{"formula": "KRuO3", "sg": "No. 166", "xc": "DFT-PBEsol", "DOS near EF (about ±0.4 eV) [states/eV per atom]": 0.365}
{"formula": "NaOsOCl4", "sg": "No. 12", "xc": "rev-vdW-DF2", "mean atomic volume [Å³ per atom]": 20.8}
{"formula": "La8Ge5Sb", "sg": "No. 82", "case": "neutral La vacancy defect (3-fold site), 28-atom supercell", "xc": "DFT-PBEsol", "remark": "doubtful", "DOS near EF (about ±0.4 eV) [states/eV per atom]": 0.637}
{"formula": "IrO3 (iridium(VI) oxide)", "sg": "No. 167", "case": "(11-20) surface, 12.0 Å thick film", "xc": "DFT (r2SCAN)", "surface energy σ [J/m2]": 0.94}
{"formula": "Si3C", "sg": "P-3m1", "case": "neutral C vacancy, 32-atom cell, Si-rich", "xc": "DFT-PBEsol", "formation energy [eV]": -0.18}
{"formula": "LaRhIn", "sg": "No. 189", "xc": "r²SCAN+D3(BJ)", "formation energy per atom [eV atom⁻¹]": -0.82}
{"formula": "(10-10)-oriented Ca2Pd6As3 surface", "sg": "No. 189", "case": "6.3 Å thick film", "xc": "r²SCAN+SOC", "remark": "doubtful: it includes the strain energy of another functional's geometry", "surface energy σ [J/m2]": 1.00}
{"formula": "CuBC4N4", "sg": "P-43m", "case": "In substituting for Cu, 1 in 4", "xc": "TPSS", "total magnetic moment per cell [Bohr magnetons]": 2}